Relaxed structures from a DFT study of these cases:
- an O vacancy with added 2 H near the interface of amorphous HfO2 on amorphous SiO2
- an O vacancy near the interface of amorphous HfO2 on amorphous SiO2

They can include metastable forms and reference structures, such as a clean host or a free molecule. Learned potentials proposed many of the starting structures, and made any amorphous part.

A periodic cell (H2Hf40O149Si35, charge +3, net moment 1 μB), relaxed in r2SCAN:
226
Lattice="11 0 0 0 11 0 0 0 24.3671" pbc="T T T"
O 7.018 3.686 0.099
Hf 8.027 7.371 0.097
Si 7.981 2.372 0.178
Hf 3.283 10.74 0.25
O 0.816 8.661 0.547
O 1.181 3.289 0.632
Hf 4.341 7.599 0.89
O 7.031 1.253 0.964
O 9.294 2.812 1.088
Hf 10.563 4.639 1.108
O 6.246 8.031 1.236
O 1.579 0.255 1.309
Hf 10.786 10.293 1.269
O 9.058 8.715 1.386
O 8.71 5.837 1.47
Hf 7.256 10.082 1.462
O 3.972 0.87 1.91
O 3.401 9.276 1.921
O 9.055 0.134 1.991
Hf 2.225 2.081 2.071
O 0.628 5.881 2.308
O 4.158 3.376 2.511
O 3.426 6.711 2.479
Hf 5.65 1.961 2.688
O 0.206 1.565 2.989
O 7.372 3.007 3.003
O 0.207 9.136 2.998
O 5.836 10.784 2.981
Hf 9.23 1.881 3.082
Hf 7.877 4.979 3.149
O 9.8 4.133 3.241
Hf 1.657 7.676 3.217
O 7.549 9.113 3.276
Hf 9.346 8.28 3.395
Hf 3.76 10.46 3.528
O 1.639 3.532 3.57
Hf 3.975 5.087 3.624
O 5.951 5.497 3.624
O 2.524 0.963 3.933
Hf 0.337 5.054 4.279
O 8.344 6.641 4.312
O 8.177 0.579 4.371
O 10.918 7.142 4.428
O 2.804 8.763 4.503
O 5.298 1.733 4.633
O 2.182 6.008 4.634
Hf 6.738 10.06 4.838
Hf 1.064 1.882 4.965
O 9.973 2.289 5.197
O 3.864 3.945 5.332
O 9.201 9.085 5.334
O 4.725 10.215 5.326
O 7.591 4.405 5.452
O 6.142 8.17 5.453
O 4.481 6.306 5.599
O 0.283 0.108 5.697
Hf 6.554 6.211 5.669
O 1.273 3.862 5.773
O 10.191 5.279 6.011
Hf 9.196 0.35 6.093
Hf 4.128 8.344 6.136
Hf 9.826 7.306 6.224
Hf 4.422 2.316 6.31
Hf 9.045 3.621 6.535
O 2.438 1.656 6.6
Hf 2.807 5.24 6.593
O 7.267 10.673 6.726
H 4.804 10.892 6.672
O 8.047 6.767 7.052
O 0.463 8.061 7.13
O 8.381 1.839 7.185
Hf 0.849 10.086 7.284
O 2.794 9.694 7.365
O 4.804 0.498 7.483
O 3.207 7.026 7.526
O 5.884 2.81 7.642
O 9.849 10.401 7.806
O 0.088 3.064 7.868
O 3.425 3.683 7.939
O 5.077 8.764 7.94
O 1.254 5.513 7.956
O 5.834 5.745 8.086
Hf 6.812 0.978 8.272
Hf 1.8 2.286 8.467
O 8.854 4.249 8.454
O 1.052 0.458 8.785
Hf 1.634 7.398 8.799
Hf 7.805 6.026 8.952
Hf 4.013 10.195 9.029
Hf 10.829 4.643 9.213
O 9.82 6.506 9.205
Hf 5.112 3.999 9.284
Hf 4.912 7.307 9.339
H 3.455 1.277 9.467
O 0.418 8.947 9.59
O 6.071 10.459 9.588
O 8.418 1.108 9.654
O 3.152 8.443 9.692
O 6.936 7.585 9.803
Hf 10.111 10.766 9.793
O 3.832 5.737 9.956
O 5.928 2.167 10.095
O 1.388 3.494 10.211
O 6.9 4.587 10.175
O 1.057 6.215 10.454
Hf 8.008 2.897 10.612
O 9.057 9.261 10.682
O 9.86 3.708 10.855
Hf 10.386 7.646 10.91
O 3.964 3.583 11.005
Hf 7.046 9.351 11.023
O 10.783 0.924 11.162
O 5.098 8.366 11.228
O 3.847 10.609 11.213
Hf 4.281 1.661 11.484
Hf 2.587 5.048 11.497
O 8.929 6.623 11.848
Hf 0.292 2.626 11.911
O 7.311 10.928 12.135
Si 4.153 9.308 12.181
O 2.382 1.875 12.299
O 7.871 2.451 12.468
O 0.379 7.822 12.55
O 5.455 1.602 12.989
O 1.052 4.366 12.953
O 3.499 5.9 12.994
O 7.246 8.209 12.954
O 2.909 8.686 12.976
Si 7.034 1.197 13.093
Si 8.373 7.035 13.299
O 5.216 9.749 13.351
Si 1.876 1.425 13.831
O 0.349 1.917 13.764
O 2.009 10.853 13.945
O 7.7 5.838 14.129
Si 0.062 7.6 14.118
Si 6.152 8.679 14.143
O 9.669 4.178 14.226
O 9.454 7.784 14.248
Si 0.259 4.575 14.437
Si 4.331 6.033 14.383
O 5.348 7.319 14.384
Si 2.306 9.346 14.36
O 7.487 0.898 14.595
O 5.08 4.606 14.583
O 0.46 6.153 14.666
O 2.839 2.173 14.855
O 0.949 8.682 14.902
Si 8.412 4.752 15.122
O 7.044 9.386 15.282
O 3.408 9.284 15.529
O 7.237 3.788 15.711
O 3.474 6.282 15.745
O 0.723 3.869 15.801
Si 7.7 10.83 15.775
Si 5.621 3.896 15.954
O 4.975 2.433 16.246
O 9.253 10.876 16.245
Si 3.422 1.992 16.362
O 9.136 5.458 16.377
O 0.333 1.429 16.838
O 3.096 0.5 16.852
Si 3.379 9.932 17.018
O 6.886 0.266 17.086
Si 0.92 2.94 17.114
O 5.082 4.81 17.197
Si 4.201 6.186 17.207
O 2.527 2.922 17.341
Si 10.04 0.646 17.452
O 5.304 7.344 17.462
O 4.799 9.844 17.689
Si 8.939 5.718 17.957
O 2.387 9.069 17.95
O 9.179 1.798 18.236
O 7.607 6.529 18.199
Si 6.19 10.363 18.212
O 3.086 6.462 18.348
O 0.19 3.466 18.467
O 10.195 6.572 18.485
Si 6.443 7.509 18.603
O 7.025 9.022 18.573
O 10.395 10.563 18.605
O 8.741 4.334 18.752
Si 2.6 7.872 19.032
Si 9.714 3.098 19.057
O 5.974 0.253 19.521
O 1.212 7.616 19.752
Si 10.67 7.238 19.865
O 5.912 7.105 20.088
Si 9.899 10.201 20.105
O 3.647 8.368 20.188
O 9.865 8.595 20.253
O 8.434 10.784 20.458
Si 7.021 0.523 20.697
O 9.684 2.869 20.681
O 7.199 2.112 20.814
O 10.469 6.159 21.075
Si 4.72 7.552 21.086
O 10.94 10.894 21.155
Si 8.367 2.862 21.628
O 3.93 6.29 21.732
O 7.825 4.33 22.037
O 6.334 10.996 22.06
O 5.393 8.499 22.259
Si 0.43 0.332 22.611
O 0.988 1.871 22.649
Si 10.669 6.574 22.62
O 1.048 7.49 22.596
O 5.193 4.214 22.68
O 2.583 4.121 22.831
Si 3.877 5.144 22.884
Si 6.111 9.742 23.007
O 1.734 10.284 22.983
O 8.546 2.05 23.054
O 9.44 7.449 23.147
Si 6.681 4.619 23.152
Si 1.605 8.656 23.52
Si 1.951 2.821 23.558
O 6.76 6.154 23.582
O 10.779 5.331 23.679
O 7.488 9.351 23.797
O 10.42 10.995 23.805
O 3.194 8.619 23.866
O 3.054 1.817 24.221
O 3.945 5.915 24.307
O 5.248 10.265 24.316

A periodic cell (H2Hf40O149Si35, charge +2), relaxed in r2SCAN:
226
Lattice="11 0 0 0 11 0 0 0 24.3671" pbc="T T T"
O 7.033 3.665 0.145
Si 8.007 2.356 0.229
Hf 8.011 7.369 0.181
Hf 3.327 10.777 0.203
O 1.224 3.308 0.551
Hf 4.338 7.596 0.846
O 0.916 8.72 0.801
O 7.016 1.252 0.975
O 9.322 2.748 1.147
Hf 10.58 4.574 1.155
O 6.228 8.074 1.271
O 1.665 0.362 1.36
O 8.709 5.772 1.439
O 8.96 8.656 1.524
Hf 7.226 10.066 1.528
Hf 10.853 10.489 1.551
O 4.037 0.935 1.831
O 3.539 9.339 1.795
Hf 2.373 2.22 2.001
O 8.957 0.112 2.068
O 0.608 5.849 2.31
O 3.378 6.734 2.41
O 4.142 3.415 2.524
Hf 5.668 1.961 2.666
O 7.339 3.044 2.984
O 5.808 10.839 2.962
Hf 7.877 5 3.129
Hf 1.508 7.617 3.126
O 0.136 9.161 3.126
O 0.003 1.116 3.166
Hf 9.154 1.852 3.197
O 1.315 3.367 3.309
O 9.742 4.125 3.272
O 7.49 9.224 3.447
Hf 3.684 10.477 3.435
O 5.96 5.606 3.533
Hf 9.262 8.368 3.539
Hf 4.014 5.194 3.611
O 2.549 1.07 3.873
Hf 0.347 4.909 4.339
O 8.279 6.694 4.296
O 2.759 8.734 4.326
O 10.862 7.059 4.436
O 8.169 0.599 4.514
O 2.146 5.93 4.565
O 5.508 1.715 4.661
Hf 1.008 1.853 4.933
Hf 6.577 10.236 4.935
O 9.922 2.349 5.228
O 4.564 10.294 5.23
O 3.933 3.93 5.28
O 7.496 4.456 5.417
O 4.435 6.347 5.46
O 6.055 8.285 5.488
O 9.312 9.096 5.53
Hf 6.511 6.333 5.586
O 1.324 3.74 5.775
Hf 3.997 8.441 6.038
O 0.279 0.212 6.101
O 10.16 5.201 6.076
Hf 9.19 0.327 6.243
Hf 4.597 2.335 6.283
Hf 9.896 7.245 6.27
O 2.552 1.547 6.501
Hf 8.883 3.637 6.529
Hf 2.755 5.157 6.486
H 2.673 0.567 6.562
O 7.234 10.673 6.829
O 8.02 6.801 6.988
O 2.673 9.769 7.123
O 8.303 1.85 7.19
O 0.509 8.001 7.168
O 3.186 7.008 7.426
O 5.964 3.007 7.609
O 4.74 0.75 7.673
Hf 0.708 10.002 7.716
O 3.42 3.646 7.892
O 4.942 8.923 7.873
O 1.27 5.398 7.952
O 5.77 5.836 8.016
O 0.069 2.886 8.103
O 9.811 10.662 8.231
Hf 6.689 1.054 8.311
Hf 1.896 2.323 8.532
O 8.747 4.252 8.512
O 1.82 0.346 8.836
Hf 1.685 7.252 8.807
Hf 7.765 6.134 8.868
Hf 3.785 10.372 8.851
O 9.794 6.507 9.114
Hf 5.049 4.113 9.245
Hf 10.806 4.596 9.177
Hf 4.822 7.414 9.175
O 0.47 8.818 9.536
H 3.539 1.657 9.635
O 3.08 8.52 9.577
O 8.275 1.499 9.672
O 6.865 7.694 9.687
O 6.181 10.537 9.674
O 3.663 5.836 9.854
O 5.896 2.363 10.082
O 6.769 4.84 10.192
Hf 9.441 10.99 10.192
O 1.454 3.506 10.252
O 0.981 6.142 10.459
Hf 7.95 3.235 10.592
O 8.942 9.066 10.641
Hf 10.405 7.63 10.847
O 9.903 3.758 10.873
O 10.911 0.896 10.967
Hf 6.913 9.264 11.03
O 4.028 3.735 11.107
O 4.994 8.293 11.137
O 3.848 10.673 11.129
Hf 4.314 1.755 11.45
Hf 2.561 5.084 11.489
Hf 0.315 2.61 11.845
O 9.026 6.501 11.865
O 7.857 10.962 11.88
Si 4.155 9.359 12.049
O 2.421 1.891 12.315
O 7.985 2.527 12.404
O 0.425 7.881 12.493
O 5.687 1.383 12.765
Si 7.29 1.145 12.889
O 1.032 4.322 12.94
O 7.31 8.116 12.901
O 3.42 5.965 13.015
O 3.01 8.789 13.002
O 5.458 9.735 13.043
Si 8.459 6.982 13.281
O 0.321 1.877 13.693
Si 1.866 1.449 13.82
Si 6.214 8.648 14.035
O 2.005 10.888 14.011
Si 0.128 7.611 14.053
O 9.651 4.183 14.241
O 7.72 5.867 14.174
O 9.517 7.788 14.212
O 5.306 7.377 14.315
O 7.7 0.782 14.401
Si 0.245 4.572 14.407
Si 4.294 6.086 14.366
Si 2.366 9.388 14.382
O 5.062 4.666 14.576
O 0.486 6.149 14.599
O 2.789 2.225 14.867
O 1.035 8.648 14.884
Si 8.413 4.759 15.152
O 7.071 9.358 15.191
O 3.473 9.352 15.555
O 7.214 3.806 15.715
O 3.479 6.354 15.75
Si 7.717 10.81 15.679
O 0.695 3.876 15.784
Si 5.599 3.954 15.949
O 4.919 2.51 16.251
O 9.197 10.841 16.349
Si 3.373 2.047 16.373
O 9.146 5.44 16.415
O 6.73 0.302 16.846
O 0.265 1.456 16.844
O 3.081 0.546 16.86
Si 0.859 2.967 17.113
Si 3.372 9.982 17.056
O 5.099 4.886 17.193
Si 4.232 6.271 17.198
O 2.464 2.95 17.363
O 5.345 7.429 17.4
Si 10.006 0.66 17.511
O 4.741 9.913 17.835
Si 8.938 5.741 17.987
O 2.363 9.1 17.956
Si 6.19 10.473 18.115
O 7.655 6.641 18.18
O 9.119 1.81 18.271
O 3.139 6.536 18.36
O 7.063 9.145 18.449
O 0.111 3.502 18.452
O 10.223 6.53 18.542
Si 6.48 7.629 18.544
O 10.453 10.633 18.684
O 8.665 4.362 18.78
Si 9.649 3.128 19.079
Si 2.608 7.921 19.061
O 6.103 0.442 19.376
O 1.228 7.628 19.783
Si 10.688 7.235 19.911
O 5.94 7.25 20.028
O 3.642 8.416 20.224
O 9.861 8.595 20.238
Si 9.914 10.207 20.16
O 8.451 10.81 20.441
Si 7.049 0.562 20.658
O 9.662 2.913 20.701
O 7.2 2.139 20.897
O 10.503 6.179 21.135
Si 4.745 7.579 21.075
O 10.88 10.836 21.304
O 3.999 6.254 21.644
Si 8.373 2.897 21.692
O 6.31 10.906 21.925
O 7.83 4.363 22.11
O 5.418 8.449 22.297
Si 0.376 0.319 22.75
O 0.949 1.852 22.653
O 2.582 4.111 22.711
O 5.201 4.2 22.713
Si 10.624 6.569 22.7
Si 3.874 5.137 22.828
O 0.957 7.541 22.766
Si 6.147 9.732 22.985
O 8.583 2.066 23.096
O 1.682 10.284 23.101
Si 6.671 4.623 23.228
O 9.36 7.421 23.166
Si 1.959 2.826 23.482
O 10.744 5.309 23.722
O 6.693 6.146 23.7
Si 1.571 8.675 23.691
O 3.186 8.613 23.837
O 7.498 9.363 23.816
O 10.431 0.02 24.004
O 3.099 1.851 24.119
O 3.868 5.921 24.238
O 5.258 10.329 24.223

A periodic cell (H2Hf40O149Si35, charge +1, net moment 1 μB), relaxed in r2SCAN:
226
Lattice="11 0 0 0 11 0 0 0 24.3671" pbc="T T T"
Si 8.021 2.355 0.227
O 7.046 3.672 0.152
Hf 8.043 7.379 0.194
Hf 3.324 10.783 0.193
O 1.238 3.268 0.585
O 0.848 8.722 0.694
O 7.029 1.235 0.934
Hf 4.349 7.629 0.862
O 9.339 2.769 1.127
Hf 10.605 4.594 1.148
O 1.641 0.302 1.298
O 6.255 8.076 1.295
O 8.743 5.736 1.373
O 8.999 8.664 1.543
Hf 7.262 10.077 1.546
Hf 10.835 10.428 1.479
O 3.511 9.326 1.815
O 3.981 0.92 1.86
O 8.999 0.141 2.068
Hf 2.235 2.121 2.105
O 0.583 5.886 2.337
O 3.379 6.74 2.401
O 4.122 3.381 2.49
Hf 5.652 1.964 2.641
O 5.837 10.845 2.941
O 0.134 1.286 3.043
O 7.376 2.979 2.961
Hf 7.875 4.947 3.044
O 0.179 9.15 3.107
Hf 9.241 1.869 3.2
Hf 1.569 7.614 3.197
O 9.769 4.124 3.259
O 1.432 3.441 3.411
O 5.948 5.529 3.447
O 7.57 9.279 3.466
Hf 3.717 10.469 3.455
Hf 3.991 5.135 3.559
Hf 9.316 8.36 3.592
O 2.531 1.006 3.941
O 8.245 6.675 4.134
Hf 0.333 4.954 4.368
O 2.818 8.74 4.36
O 8.27 0.608 4.541
O 2.158 5.982 4.541
O 10.883 7.094 4.545
O 5.476 1.724 4.624
Hf 6.638 10.282 4.944
Hf 1.096 1.927 5.077
O 9.995 2.381 5.243
O 3.925 3.973 5.242
O 4.628 10.297 5.23
O 7.522 4.451 5.353
O 4.495 6.38 5.428
O 6.133 8.309 5.44
Hf 6.572 6.343 5.457
O 9.339 9.061 5.586
O 1.31 3.865 5.825
Hf 4.12 8.428 6.036
O 10.136 5.246 6.098
O 0.319 0.253 6.212
Hf 9.243 0.336 6.296
Hf 4.542 2.345 6.263
Hf 9.973 7.285 6.434
O 2.57 1.722 6.532
Hf 8.893 3.663 6.517
Hf 2.782 5.243 6.471
H 2.848 10.756 6.545
O 7.281 10.693 6.843
O 8.002 6.787 6.929
O 2.737 9.909 7.017
O 8.333 1.875 7.193
O 0.603 8.13 7.246
O 3.198 7.08 7.41
O 4.789 0.76 7.622
O 5.95 3.022 7.588
O 3.447 3.828 7.838
O 1.251 5.488 7.925
O 4.995 8.942 7.857
Hf 0.758 10.089 7.907
O 0.084 2.929 8.093
O 5.72 5.858 8.072
Hf 6.694 1.131 8.301
O 9.841 10.664 8.29
Hf 1.975 2.396 8.416
O 8.735 4.284 8.497
Hf 7.712 6.145 8.831
O 1.964 0.427 8.905
Hf 1.717 7.262 8.879
O 9.772 6.592 8.99
Hf 3.944 10.484 8.985
Hf 10.809 4.621 9.15
Hf 4.8 7.448 9.151
Hf 5.011 4.097 9.257
H 3.629 2.153 9.482
O 3.056 8.65 9.472
O 0.467 8.853 9.631
O 8.286 1.513 9.678
O 6.839 7.712 9.688
O 6.139 10.558 9.687
O 3.503 5.976 9.865
O 5.962 2.411 10.058
O 1.464 3.566 10.235
O 6.771 4.869 10.19
Hf 9.397 10.996 10.253
O 0.889 6.147 10.466
Hf 7.942 3.267 10.595
O 8.888 9.058 10.646
O 9.906 3.767 10.845
Hf 10.357 7.623 10.834
O 10.893 0.871 10.992
Hf 6.867 9.264 11.038
O 4.078 3.835 11.148
O 4.936 8.295 11.136
O 3.757 10.636 11.219
Hf 4.297 1.732 11.307
Hf 2.553 5.086 11.492
Hf 0.341 2.618 11.788
O 8.979 6.48 11.846
O 7.837 10.956 11.889
Si 4.104 9.329 12.098
O 2.4 1.899 12.251
O 7.958 2.534 12.402
O 0.36 7.895 12.492
O 5.65 1.36 12.675
Si 7.237 1.159 12.865
O 0.996 4.33 12.931
O 7.265 8.098 12.901
O 3.377 5.967 13.056
O 2.978 8.718 13.051
O 5.415 9.711 13.075
Si 8.412 6.957 13.262
O 0.328 1.886 13.652
Si 1.871 1.445 13.755
Si 0.074 7.612 14.049
O 2.004 10.879 13.967
Si 6.187 8.632 14.051
O 9.62 4.181 14.249
O 7.675 5.841 14.157
O 9.46 7.761 14.209
O 7.614 0.797 14.393
Si 0.216 4.572 14.387
Si 4.259 6.081 14.39
O 5.287 7.364 14.359
Si 2.312 9.38 14.387
O 5.035 4.665 14.603
O 0.45 6.153 14.594
O 2.784 2.2 14.834
O 0.96 8.668 14.884
Si 8.381 4.757 15.15
O 7.048 9.357 15.197
O 3.403 9.338 15.576
O 7.193 3.802 15.734
Si 7.674 10.823 15.663
O 0.67 3.881 15.769
O 3.455 6.344 15.784
Si 5.577 3.948 15.964
Si 3.351 2.037 16.344
O 4.898 2.501 16.254
O 9.165 10.861 16.312
O 9.105 5.465 16.406
O 0.242 1.454 16.824
O 6.712 0.304 16.858
O 3.059 0.546 16.866
Si 0.838 2.965 17.087
Si 3.34 9.982 17.067
O 5.083 4.873 17.22
Si 4.222 6.262 17.221
O 2.442 2.948 17.331
O 5.343 7.417 17.41
Si 9.976 0.663 17.481
O 4.723 9.904 17.823
Si 8.925 5.747 17.983
O 2.345 9.112 17.995
Si 6.168 10.471 18.121
O 7.652 6.649 18.218
O 9.097 1.813 18.253
O 0.098 3.495 18.434
O 3.143 6.543 18.392
O 10.217 6.531 18.533
O 7.043 9.146 18.459
Si 6.466 7.63 18.56
O 10.412 10.625 18.65
O 8.656 4.362 18.765
Si 9.636 3.125 19.062
Si 2.601 7.925 19.087
O 6.073 0.426 19.394
O 1.215 7.616 19.789
Si 10.673 7.234 19.908
O 5.92 7.253 20.04
Si 9.9 10.214 20.14
O 9.856 8.602 20.23
O 3.627 8.421 20.258
O 8.433 10.805 20.437
Si 7.031 0.553 20.668
O 9.647 2.908 20.683
O 7.188 2.132 20.896
O 10.476 6.177 21.128
Si 4.735 7.579 21.099
O 10.88 10.87 21.255
Si 8.365 2.894 21.684
O 3.992 6.251 21.66
O 6.304 10.901 21.945
O 7.827 4.361 22.101
O 5.424 8.444 22.314
Si 0.38 0.331 22.712
O 0.937 1.871 22.653
O 5.212 4.213 22.73
Si 10.657 6.57 22.69
O 0.995 7.535 22.693
O 2.594 4.111 22.761
Si 3.882 5.141 22.859
Si 6.156 9.725 23.01
O 1.688 10.291 23.035
O 8.586 2.071 23.085
Si 6.686 4.634 23.235
O 9.405 7.424 23.188
Si 1.976 2.803 23.507
Si 1.572 8.686 23.628
O 10.81 5.311 23.708
O 6.729 6.16 23.693
O 3.182 8.627 23.834
O 7.52 9.36 23.819
O 10.417 0.011 23.948
O 3.119 1.788 24.047
O 3.898 5.945 24.254
O 5.266 10.292 24.257

A periodic cell (H2Hf40O149Si35, charge +1, net moment 1 μB), relaxed in r2SCAN:
226
Lattice="11 0 0 0 11 0 0 0 24.3671" pbc="T T T"
O 7.023 3.7 0.087
Si 7.979 2.382 0.2
Hf 8.031 7.376 0.163
Hf 3.34 10.797 0.192
O 1.218 3.274 0.571
O 0.909 8.706 0.757
O 7.002 1.279 0.947
Hf 4.347 7.61 0.865
O 9.298 2.791 1.102
Hf 10.574 4.594 1.141
O 6.252 8.05 1.24
O 1.664 0.308 1.29
O 8.705 5.813 1.463
O 9.008 8.715 1.458
Hf 7.228 10.103 1.488
Hf 10.83 10.482 1.487
O 3.532 9.336 1.802
O 3.989 0.95 1.86
O 8.965 0.146 2.038
Hf 2.243 2.138 2.081
O 0.64 5.849 2.272
O 3.4 6.726 2.412
O 4.115 3.411 2.542
Hf 5.64 1.999 2.699
O 5.82 10.864 2.941
O 0.09 1.289 2.966
O 7.348 3.06 2.979
Hf 1.538 7.642 3.103
O 0.158 9.207 3.09
Hf 9.192 1.895 3.152
O 9.771 4.138 3.237
Hf 7.884 5.021 3.181
O 1.421 3.416 3.411
O 7.479 9.199 3.36
Hf 3.712 10.48 3.435
Hf 9.278 8.386 3.468
Hf 3.987 5.159 3.636
O 5.953 5.569 3.595
O 2.494 0.992 3.919
Hf 0.363 4.954 4.322
O 8.304 6.724 4.316
O 2.802 8.727 4.309
O 8.175 0.625 4.446
O 10.868 7.104 4.357
O 2.147 5.982 4.559
O 5.399 1.744 4.659
Hf 6.62 10.204 4.885
Hf 1.062 1.91 5.042
O 9.957 2.352 5.191
O 4.619 10.275 5.213
O 3.91 3.959 5.331
O 7.568 4.479 5.437
O 9.259 9.159 5.427
O 4.42 6.367 5.489
O 6.084 8.256 5.495
Hf 6.487 6.285 5.663
O 1.282 3.85 5.825
O 10.158 5.271 6.02
Hf 4.051 8.418 6.005
O 0.241 0.25 6.095
Hf 9.174 0.361 6.186
Hf 9.83 7.282 6.17
Hf 4.482 2.299 6.334
H 2.662 10.763 6.336
O 2.5 1.688 6.543
Hf 2.72 5.213 6.527
Hf 8.974 3.648 6.556
O 7.204 10.711 6.748
O 2.594 9.93 6.84
O 8.028 6.859 6.999
O 8.263 1.885 7.125
O 0.377 8.031 7.158
O 3.108 7.12 7.405
O 5.876 3.012 7.63
O 4.719 0.71 7.812
Hf 0.563 9.994 7.766
O 3.375 3.736 7.929
O 5.763 5.898 7.944
O 4.812 8.991 7.908
O 10.989 2.972 8.049
O 1.217 5.489 7.974
O 9.669 10.652 8.197
Hf 6.708 1.051 8.282
Hf 1.837 2.352 8.42
O 8.747 4.317 8.479
O 1.665 0.376 8.815
Hf 1.614 7.379 8.799
Hf 3.499 10.361 8.828
Hf 7.748 6.153 8.859
Hf 10.79 4.655 9.209
Hf 4.811 7.442 9.198
Hf 5.008 4.098 9.252
O 9.73 6.511 9.27
H 3.371 1.732 9.64
O 8.279 1.679 9.625
O 0.334 8.852 9.601
O 6.903 10.495 9.6
O 6.853 7.687 9.717
O 3.068 8.502 9.705
O 3.717 5.836 9.861
O 5.822 2.328 10.112
Hf 9.216 10.984 10.144
O 1.404 3.541 10.226
O 6.726 4.851 10.156
O 0.989 6.193 10.478
Hf 7.916 3.285 10.659
O 10.697 0.912 10.939
O 9.865 3.795 10.904
Hf 10.405 7.63 10.948
O 8.956 9.067 10.855
O 4.019 10.676 10.997
O 3.97 3.748 11.148
Hf 6.965 9.238 11.114
O 5.033 8.279 11.162
Hf 4.27 1.784 11.443
Hf 2.522 5.125 11.479
Hf 0.284 2.58 11.765
O 7.765 0.023 11.99
O 9.04 6.509 12.015
Si 4.183 9.381 12.002
O 2.342 1.747 12.277
O 7.83 2.603 12.471
O 0.468 7.852 12.58
O 5.565 1.414 12.84
O 1.019 4.306 12.909
O 2.967 8.94 12.925
Si 7.177 1.203 12.961
O 3.376 6.019 13.021
O 7.334 8.155 13.024
O 5.447 9.749 13.045
Si 8.48 7.024 13.413
O 0.253 1.935 13.658
Si 1.763 1.407 13.797
Si 0.158 7.559 14.127
Si 6.175 8.689 14.082
O 1.731 10.852 14.1
O 9.602 4.165 14.23
O 7.715 5.927 14.309
O 5.261 7.414 14.328
O 9.56 7.818 14.333
Si 0.212 4.506 14.368
Si 4.262 6.113 14.361
Si 2.331 9.406 14.359
O 7.581 0.881 14.49
O 5.045 4.697 14.558
O 0.451 6.072 14.63
O 2.754 2.143 14.82
O 1.143 8.517 14.962
Si 8.405 4.74 15.183
O 6.982 9.431 15.257
O 3.509 9.443 15.468
O 0.66 3.805 15.747
O 7.187 3.796 15.718
Si 7.675 10.869 15.725
O 3.457 6.356 15.757
Si 5.573 3.95 15.916
O 4.896 2.497 16.174
Si 3.356 2.029 16.323
O 9.191 10.861 16.314
O 9.176 5.344 16.463
O 3.093 0.553 16.894
O 0.283 1.419 16.857
O 6.787 0.345 16.978
Si 3.396 9.985 17.002
Si 0.856 2.943 17.092
O 5.058 4.847 17.182
Si 4.21 6.241 17.199
O 2.465 2.956 17.309
O 5.336 7.385 17.412
Si 9.999 0.646 17.496
O 4.777 9.874 17.749
O 2.394 9.074 17.883
Si 8.946 5.711 18.013
O 7.647 6.596 18.169
Si 6.19 10.435 18.161
O 9.131 1.809 18.262
O 0.126 3.488 18.439
O 3.118 6.509 18.362
O 10.217 6.541 18.543
O 7.056 9.098 18.478
Si 6.474 7.582 18.552
O 10.408 10.599 18.665
O 8.689 4.354 18.846
Si 2.611 7.923 19.021
Si 9.674 3.109 19.085
O 6.019 0.336 19.465
O 1.221 7.679 19.745
Si 10.693 7.248 19.906
O 5.93 7.198 20.033
O 3.655 8.425 20.172
Si 9.894 10.202 20.156
O 9.851 8.592 20.257
O 8.423 10.786 20.449
Si 7.029 0.553 20.684
O 9.695 2.867 20.703
O 7.216 2.137 20.827
O 10.533 6.182 21.123
Si 4.734 7.591 21.06
O 10.886 10.861 21.26
Si 8.378 2.881 21.66
O 3.957 6.296 21.653
O 7.842 4.356 22.045
O 6.322 10.986 22.01
O 5.415 8.507 22.24
O 0.956 1.864 22.643
O 5.21 4.242 22.645
Si 0.392 0.326 22.712
O 2.588 4.125 22.75
Si 10.656 6.579 22.688
O 1.002 7.532 22.734
Si 3.878 5.158 22.828
Si 6.151 9.745 22.994
O 8.551 2.059 23.068
O 1.693 10.283 23.058
Si 6.687 4.649 23.16
O 9.404 7.442 23.161
Si 1.973 2.816 23.5
O 6.749 6.179 23.599
O 10.757 5.312 23.702
Si 1.593 8.679 23.664
O 3.207 8.628 23.83
O 7.514 9.358 23.787
O 10.424 0.017 23.943
O 3.122 1.816 24.059
O 3.919 5.936 24.238
O 5.289 10.298 24.275
